Within r2SCAN, AlN (P63mc) (wurtzite phase, tensile loading along [2-1-10] at a fixed pressure of −2 GPa, remaining stresses relaxed, stress and strain measured from the hydrostatically loaded crystal) (remark: on a k-mesh that may miss the band edges) is found to have a computed band gap at 12.5% tensile strain of 3.88 eV, a computed band gap at 15% tensile strain of 3.71 eV, a computed band gap at 17.5% tensile strain of 3.58 eV, a computed band gap at 18.2% tensile strain of 3.55 eV and a computed band gap at 18.8% tensile strain of 3.52 eV.
Within PBE0-D3(BJ)/SMD//B3LYP-D4, the aqueous cleavage of the P-O bond of [PH(O)2-OPH(O)2]²⁻ by water (3 further explicit waters, in pure water, an alternative to the lowest path found, direct path with no adduct) (remark: this method missed its lab check; continuum solvation is poor at so high a charge) is found to have a maximum Gibbs energy rise from the reactants or any minimum to a later transition state at 25 °C of 131.7 kJ/mol.
Within r²SCAN on r²SCAN+rVV10 geometries, one Ar atom in amorphous Ta2O5 (remark: not checked against measurements; a learned potential made the glass) is found to have an E(host + gas) − E(host) − E(free gas) at the most stable site (median of 5 cells) of 0.49 eV.
An O atom (bonded to 1 In, 1 Ga and 1 Zn; 2.94 Å from the defect) at interstitial H (charge -1; as H on metal; nearest metals Ga at 1.6 Å, Ga at 2.4 Å, Zn at 2.4 Å, Ga at 2.8 Å and Zn at 2.9 Å) in non-crystalline In–Ga–Zn oxide with [In]:[Ga]:[Zn] = 1:3:2 was studied in r2SCAN (remark: not checked against measurements; a learned potential made the glass; usually not the lowest form at this charge; includes a lasting rearrangement of the glass; without the cell's charged background, about 0.2 eV higher per unit of positive charge; with the core hole its sign may differ), where its initial-state contribution to the O 1s binding energy shift from the average over O atoms in the defect-free film equals -0.17 eV and its defect-induced initial-state shift in the O 1s binding energy of the same atom equals -0.11 eV.
Within scalar-relativistic PBE0, the isolated neutral Zn–Ta diatomic system (lowest-lying state found, central collision (b = 0), energy in the centre-of-mass frame) (remark: not checked against measurements; lacks spin-orbit coupling, which matters here) is found to have a minimum internuclear distance at a collision energy of 1 eV of 2.119 Å, a minimum internuclear distance at a collision energy of 3 eV of 1.926 Å, a minimum internuclear distance at a collision energy of 10 eV of 1.646 Å, a minimum internuclear distance at a collision energy of 30 eV of 1.374 Å and a minimum internuclear distance at a collision energy of 100 eV of 1.098 Å.
A surface Mo atom (bonded to 10 Mo, and to C and Mo of the adsorbate; level with the adsorbate-free surface's top heavy atom) beside the adsorbed product of the step Mo(CO)6 → Mo(CO)5* + CO* on uncovered (110) face of molybdenum (adsorption density 0.89 nm⁻²) was studied in PBEsol ΔSCF on r²SCAN+rVV10 geometries (remark: its lab check passed, but had no case like this; the product may have lower forms), where its binding energy of the Mo 3d5/2 photoemission line (zero at the Fermi level, calibrated using one measured line) equals 227.68 eV and its Mo 3d5/2 relative binding energy (substrate line set to zero) equals -0.22 eV.
Within HSE06 ΔSCF on r²SCAN geometries, an O atom (of a hydroxyl; neighbours In at 2.11 Å (which has 4 O), In at 2.13 Å (5 O); H at 0.964 Å; 0.96 Å from the defect) at an O vacancy holding two H (charge +2; as one H on metal and a hydroxyl; the missing O was bonded to 2 In and 2 Zn; nearest metals In at 2.0 Å, In at 2.2 Å, Zn at 2.2 Å, Zn at 2.3 Å and Ga at 3.4 Å) in low-density a-InGaZnO4 model with ρ = 5.24 g·cm⁻³ (remark: a learned potential made the glass; without the cell's charged background, about 0.2 eV higher per unit of positive charge) is found to have an O 1s XPS binding energy shift vs. the mean over O atoms in the defect-free film of 1.50 eV.
Within HSE06, a defect pair of a vacancy on the Ga sublattice and a Si substitutional on Ga in β-Ga2O3 (defect charge -1, electron spin 1/2, sites Ga (CN 4, ⟨Ga–O⟩ = 1.84 Å) and Ga (CN 4, ⟨Ga–O⟩ = 1.84 Å), point symmetry close to Cs) (remark: this charge is never the stable one) is found to have a total spin population on the Ga atoms of -0.02 electrons, a total spin population on the O atoms of 1.02 electrons and a total spin population on the Si atoms of 0.00 electrons.
The (211) surface of MgO (Fm-3m) (15.4 Å slab, relaxed in the 1×1 cell, cut between atomic planes 0.86 Å apart, with Mg and O outermost on both sides, for the outermost Mg atom) was studied in r2SCAN, where its atomic displacement along the outward surface normal from the bulk-truncated position equals 0.35 Å, its lateral displacement relative to the bulk-terminated position equals 1.87 Å, its QTAIM atomic charge equals 1.59 e and its closest Mg-O contact equals 1.876 Å.
the reaction Ni(PF3)4* → Ni(PF3)3* + PF3* on Al/Ni-terminated NiAl(110) was studied in rev-vdW-DF2 (remark: this method missed its lab check), where its energy barrier for the surface reaction from the adsorbed initial state equals 1.29 eV and its energy of the activated complex relative to the reactant in the gas phase equals 0.84 eV.
Within r²SCAN+rVV10//rev-vdW-DF2, the reaction Hdmap* → dmap* + H* on Ni-terminated δ-Ni2Si(100) (axes b < a < c) (Hdmap: 1-dimethylamino-2-propanol, dmap: 1-dimethylamino-2-propoxide) (remark: not checked against measurements) is found to have a ΔE of reaction with adsorbates at infinite separation of -0.42 eV.
Within ωB97M-V without VV10//ωB97X-D3(BJ), gaseous PH(tBu) (name: (tert-butyl)hydridophosphorus) is found to have a magnitude of the dipole moment of 1.35 D.
Within HSE06, YRhGa (Pnma) (r2SCAN-optimized geometry with lattice parameters b < a < c) is found to have a ballistic-limit conductance per cross-sectional area, current crossing the (111) plane of 0.571 ×10¹⁵ S/m².
an O vacancy near the interface of Al2O3 on Al0.25Ga0.75N(0001) (1.1 Å into the amorphous Al2O3 from interface 2, the N face, (000-1), of Al0.25Ga0.75N against Al2O3, at a site bonded to 3 Al) was studied in HSE06 (remark: one site in one model; a metastable level; the defect moves or rebonds away from this site; this method missed its lab check), where its trap energy E_T − E_v in Al0.25Ga0.75N band-edge reference, vertical transition +1 → 0 equals 2.49 eV, its energy gained by relaxing the defect in charge state 0 from the geometry of charge state +1 equals 0.97 eV, its trap energy E_T − E_v in Al0.25Ga0.75N band-edge reference, vertical transition 0 → +1 equals 0.66 eV, its energy gained by relaxing the defect in charge state +1 from the geometry of charge state 0 equals 0.86 eV and its configuration-coordinate difference ΔQ between the +1 and 0 charge states equals 3.3 amu^½ Å.
A P substitutional on Se in γ-InSe (R3m) (substitutional site 3a, coordination number 3 with In ligands, mean bond length at the site 2.65 Å) was studied in r²SCAN+rVV10 with HSE06 band edges (remark: this method missed its lab check), where its most positive stable charge state equals 0.00 e and its lowest thermodynamically stable charge state equals -1 e.
atomic F adsorbed on fluorinated monoclinic HfO2(001), with 7.6 bridging F per nm² (coverage 0.95 per nm²) was studied in HSE06-D3//r²SCAN+rVV10 (remark: not checked against measurements; one of several forms of this termination; the surface is metastable, as it has a lower form), where its E_ad (negative values indicate attraction to the surface) equals -2.00 eV and its adsorption energy with respect to 1/2 F2(g) equals -1.22 eV.
The etch step (*Ge)2(*GeH)GeH + CF3(g) → (*Ge)2(*GeH)Ge• + CHF3(g) (CF3• taking H) on Ge(100)-(2×1), with one H on each dimer atom (1.28 nm² cell) was studied in RPBE//r²SCAN+rVV10 (remark: not checked against measurements), where its E(separated products) − E(separated reactants) equals -1.58 eV, its ΔE_rxn from isolated reactants to adsorbed products (before desorption) equals -1.46 eV and its desorption energy of the gas-phase product equals -0.12 eV.
A defect pair of H at an interstitial site and a vacancy on the O sublattice in quartz (SiO2) (P3221) (ground-state structure at each charge state q) was studied in r2SCAN (remark: not checked against measurements), where its trace of the relaxation volume tensor for q = +1, E_F at the VBM equals -5.0 Å^3, its relaxation volume for q = +1, E_F at the CBM equals 9.9 Å^3, its formation energy shift per percent of tensile biaxial (001) strain, q = +1, at E_F = E_V equals 20 meV/%, its dE_f/dε for uniaxial stress ∥ [100] (ε > 0 in tension, q = +1, E_F = E_VBM, min. over orientations) equals -27 meV/% and its upper limit over orientations of the formation energy vs. tensile strain slope, uniaxial stress along [100], charge +1, Fermi energy at the valence band edge equals 44 meV/%.
SrNi2As2 (I4/mmm) (after r2SCAN structural relaxation) was studied in r²SCAN + Boltzmann transport with a constant mean free path (remark: not checked against measurements), where its orbital MR (B ⊥ I, Bλ = 100 T nm, three-axis average) equals 1.1 %, its orbital MR (B ⊥ I, Bλ = 1000 T nm, three-axis average) equals 34 %, its orbital contribution to the longitudinal magnetoresistance at Bλ = 100 T nm, averaged over x, y and z equals 0.38 % and its orbital contribution to the longitudinal magnetoresistance at Bλ = 1000 T nm, averaged over x, y and z equals 10 %.
polar orthorhombic (Pca21) HfO2 with Ca on 3.12% of the cation sites and compensating vacancies on 1.56% of the O sites (relaxed lattice parameters and positions (zero stress), one Hf31CaO63 SQS, no configurational averaging) was studied in r²SCAN+rVV10, where its average Bader charge per Ca atom equals 1.58 e, its average Bader charge per Hf atom equals 2.73 e and its average Bader charge per O atom equals -1.37 e.
Within ωB97M-V//ωB97X-D3(BJ), gaseous Rh(PF3)2 (name: bis(trifluorophosphine)rhodium) (remark: not checked against measurements) is found to have an adiabatic ionization energy of 7.50 eV, an EA (vertical) of 1.68 eV, an adiabatic electron affinity of 2.42 eV and an anion VDE of 3.13 eV.
the product complex of the gas-phase ligand exchange AlCl3 + Al(C2H5)3 → Al(C2H5)Cl2 + Al(C2H5)2Cl (singlet) was studied in r²SCAN-D4//ωB97X-D3(BJ) (remark: not checked against measurements), where its enthalpy change from the free reactants at 298 K equals -166.9 kJ/mol.
Within B3LYP-D4/C-PCM with no outer waters, aqueous [VF4(H2O)2]²⁻ (distorted octahedral, quartet) is found to have an O–H bond length for the most positively charged H of 0.970 Å, a zero-point vibrational energy (ZPVE) of 142.7 kJ/mol and a V coordination number of 6.
stannite Cu2ZnGeTe4 (after r2SCAN structural relaxation) was studied in r²SCAN with spin–orbit coupling + Boltzmann transport with a constant relaxation time (remark: the same calculation in r2SCAN missed its lab check on Hall coefficients for a constant mean free path; without dispersion, so weakly bound layers or chains may lie too far apart; its Fermi surface is small, so slight doping could change this greatly; it has a gap, or nearly one, in some functional, so may be no metal; a component's sign depends on the scattering that is assumed), where its ordinary low-field Hall coefficient R_H for B ∥ a at 295 K (negative for electrons) equals -281 ×10⁻¹⁰ m³/C, its ordinary weak-field Hall coefficient at 295 K with the field along the c axis (negative for electron-like carriers) equals -373 ×10⁻¹⁰ m³/C and its orientationally averaged weak-field ordinary Hall coefficient at 295 K equals -311 ×10⁻¹⁰ m³/C.